## SiH2(NHtBu)2 adsorbed on hydroxylated bixbyite In2O3(111), with 3.4 bridging OH per nm², coverage 0.56 per nm², reacted: split into SiC8H21N2 (on O) and H (on O), 1 Si-H bond opened
rev-vdW-DF2//r2SCAN+rVV10 results
remark: not checked against measurements; electrons probably enter the slab's conduction band, so it's sensitive to the cell and method; other products may be lower
reactive chemisorption energy, gas-phase reference (negative = exothermic): -2.42 eV

## CF2 adsorbed on Si(100)-(2×1), with one Br on each dimer atom, coverage 0.85 per nm², reacted: its C on 2 Si, inserted into a surface bond, and in the surface 1 Si-Si bond opened
ωB97M-V//r2SCAN+rVV10 results
remark: not checked against measurements; other products may be lower
reactive chemisorption energy, gas-phase reference (negative = exothermic): -1.65 eV

## iPrOH adsorbed on bare GaN(10-10), coverage 1.01 per nm², reacted: split into C3H7O (on Ga) and H (on N), 1 O-H bond opened
rev-vdW-DF2//r2SCAN+rVV10 results
remark: not checked against measurements; other products may be lower
reactive chemisorption energy, gas-phase reference (negative = exothermic): -2.30 eV

## SF6 on an initially clean (110) surface of GaAs, coverage 0.74 per nm², reacted: split into SF3 (unbound) and 3 × F (on Ga), 3 S-F bonds opened
RPBE-D3//r2SCAN+rVV10 results
remark: the same calculation in r2SCAN+rVV10 missed its lab check; other products may be lower
reactive chemisorption energy, gas-phase reference (negative = exothermic): -2.92 eV

## F2 adsorbed on W(110)-(2×1)-O with 0.5 ML O in threefold hollows, coverage 0.88 per nm², reacted: split into 2 × F (on W), 1 F-F bond opened
r2SCAN+rVV10 results
remark: not checked against measurements
reactive chemisorption energy, gas-phase reference (negative = exothermic): -8.14 eV

## acetylacetone (enol) adsorbed on hydroxylated α-Al2O3(1-102), with 4.1 terminal OH and 4.1 bridging OH per nm², coverage 0.82 per nm², reacted: split into C5H7O2 (on Al) and H (on O), 1 O-H bond opened
HSE06-D3//r2SCAN+rVV10 results
remark: not checked against measurements; other products may be lower
reactive chemisorption energy, gas-phase reference (negative = exothermic): -1.79 eV

## HBr on Pt(111) precovered with 0.25 ML O in fcc sites, (2×2) cell, coverage 0.94 per nm², reacted: split into Br (on Pt) and H (on O), 1 Br-H bond opened
RPBE results
remark: not checked against measurements; other products may be lower
reactive chemisorption energy, gas-phase reference (negative = exothermic): -0.59 eV

## BCl3 adsorbed on bare Nb(110), coverage 0.81 per nm², reacted: split into BCl (on Nb) and 2 × Cl (on Nb), 2 B-Cl bonds opened
rev-vdW-DF2 results
remark: the same calculation in r2SCAN+rVV10 missed its lab check; other products may be lower
reactive chemisorption energy, gas-phase reference (negative = exothermic): -4.72 eV

## SiH(NMe2)3 adsorbed on Ge(100)-(2×1), with one OH and one H on each dimer, and every OH on the same side of the row, coverage 0.78 per nm², reacted: SiC6H20N3O (with OH from the surface, unbound), 1 Si-H bond opened and 1 N-H bond formed
r2SCAN+rVV10 results
remark: not checked against measurements; other products may be lower
reactive chemisorption energy, gas-phase reference (negative = exothermic): -1.45 eV

## ClF3 adsorbed on hydroxylated bixbyite Y2O3(111), with 3.1 bridging OH per nm², coverage 0.52 per nm², reacted: split into F2Cl (on O and Y) and F (on Y), 1 Cl-F bond opened
r2SCAN+rVV10 results
remark: not checked against measurements; other products may be lower
reactive chemisorption energy, gas-phase reference (negative = exothermic): -4.70 eV

## HBr/a-Si3N4 (4.3 F nm⁻², 4.3 NH nm⁻²), coverage 0.86 per nm², reacted: split into Br (unbound) and H (on N), 1 Br-H bond opened
ωB97M-V//r2SCAN+rVV10 results
remark: not checked against measurements; one small patch, and a learned potential made the glass; the surface is metastable, as it has a lower form; other products may be lower
reactive chemisorption energy, gas-phase reference (negative = exothermic): -0.47 eV

## SiH2Cl2 on the P-dimer-terminated InP(100)-(2×2) surface with one H on each dimer, coverage 0.72 per nm², reacted: split into SiH2Cl (on P) and Cl (on In), 1 Si-Cl bond opened
ωB97M-V//r2SCAN+rVV10 results
remark: not checked against measurements; other products may be lower
reactive chemisorption energy, gas-phase reference (negative = exothermic): -0.68 eV

## adsorbed WCl6 on a bare monoclinic HfO2 (-111) surface, coverage 0.76 per nm², reacted: split into WCl5 (on Hf and O) and Cl (on Hf), 1 W-Cl bond opened
rev-vdW-DF2//r2SCAN+rVV10 results
remark: not checked against measurements; other products may be lower
reactive chemisorption energy, gas-phase reference (negative = exothermic): -2.95 eV

## SiH2I2 on an otherwise clean Cu(100) surface, coverage 0.99 per nm², reacted: split into SiH2 (on Cu) and 2 × I (on Cu), 2 I-Si bonds opened
r2SCAN+rVV10 results
remark: this method missed its lab check; other products may be lower
reactive chemisorption energy, gas-phase reference (negative = exothermic): -3.70 eV

## EtOH adsorbed on bare tetragonal SrTiO3(001), SrO-ended, coverage 0.83 per nm², reacted: split into C2H5O (on Sr) and H (on O), 1 O-H bond opened
rev-vdW-DF2//r2SCAN+rVV10 results
remark: not checked against measurements; the real surface's reconstruction is left out
reactive chemisorption energy, gas-phase reference (negative = exothermic): -1.46 eV

## Si2Cl6 on clean Si0.5Ge0.5(100)-p(2×2) with buckled dimers, coverage 0.82 per nm², reacted: split into Si2Cl5 (on Ge) and Cl (on Si), 1 Si-Cl bond opened
HSE06-D3//r2SCAN+rVV10 results
remark: the same calculation in r2SCAN+rVV10 missed its lab check; one random arrangement of the alloy; other products may be lower
reactive chemisorption energy, gas-phase reference (negative = exothermic): -2.78 eV

## SiH3Cl adsorbed on bare monoclinic ZrO2(-111), coverage 0.75 per nm², reacted: split into SiH3 (on O) and Cl (on Zr), 1 Si-Cl bond opened
HSE06-D3//r2SCAN+rVV10 results
remark: not checked against measurements; other products may be lower
reactive chemisorption energy, gas-phase reference (negative = exothermic): -2.43 eV

## OH adsorbed on low-cristobalite SiO2(101) with a surface Si–H density of 4.9 nm⁻², coverage 0.61 per nm², reacted: its O on 1 Si, H came loose from the slab, and in the surface 1 Si-H bond opened
RPBE-D3//r2SCAN+rVV10 results
remark: not checked against measurements; other products may be lower
reactive chemisorption energy, gas-phase reference (negative = exothermic): -1.55 eV

## Hf(NMe2)4 adsorbed on bare anatase TiO2(001), coverage 0.78 per nm², reacted: split into HfC6H18N3 (on O and Ti) and C2H6N (on Ti), 1 Hf-N bond opened
rev-vdW-DF2//r2SCAN+rVV10 results
remark: not checked against measurements; the real surface's reconstruction is left out; the surface is metastable, as it has a lower form; other products may be lower
reactive chemisorption energy, gas-phase reference (negative = exothermic): -4.56 eV

## HBr adsorbed on bare ZrN(100), coverage 0.73 per nm², reacted: split into Br (on Zr) and H (on Zr), 1 Br-H bond opened
RPBE results
remark: the same calculation in r2SCAN+rVV10 missed its lab check; the program warned about an electronic state
reactive chemisorption energy, gas-phase reference (negative = exothermic): -2.11 eV

## Si2Cl6 on hydroxylated wz-ZnO(0001) with 5.6 nm⁻² bridging OH, coverage 0.92 per nm², reacted: split into Si2Cl5 (on O) and Cl (on Zn), 1 Si-Cl bond opened
RPBE-D3//r2SCAN+rVV10 results
remark: not checked against measurements; the slab has an unscreened polarization field; other products may be lower
reactive chemisorption energy, gas-phase reference (negative = exothermic): -3.47 eV

## SiH2(NEt2)2 adsorbed on bare Ti(0001), coverage 0.64 per nm², reacted: split into SiC8H20N2 (on Ti) and 2 × H (on Ti), 1 Si-H and 1 C-H bonds opened
rev-vdW-DF2 results
remark: the same calculation in r2SCAN+rVV10 missed its lab check
reactive chemisorption energy, gas-phase reference (negative = exothermic): -4.69 eV

## Ta(NMe2)5 adsorbed on bare θ-TaN(0001), ending in Ta, coverage 1.12 per nm², reacted: split into TaC8H23N4 (on Ta), C2H6N (on Ta) and H (on Ta), 1 Ta-N and 1 C-H bonds opened
rev-vdW-DF2 results
remark: the same calculation in r2SCAN+rVV10 missed its lab check; the surface is metastable, as it has a lower form; other products may be lower
reactive chemisorption energy, gas-phase reference (negative = exothermic): -4.19 eV

## HBr adsorbed on hydroxylated MgO(111), with 13.1 bridging OH per nm², coverage 1.09 per nm², reacted: split into Br (unbound) and H (on O), 1 Br-H bond opened
ωB97M-V//r2SCAN+rVV10 results
remark: not checked against measurements; other products may be lower
reactive chemisorption energy, gas-phase reference (negative = exothermic): -1.19 eV